1. FeN4 (P-1, No. 2), (110) face, film thickness 7.1 Å: r2SCAN average nearest-neighbour interatomic distance 1.428 Å, distance between the top and bottom atomic planes of the slab 6.249 Å, shortest nearest-neighbor distance 1.272 Å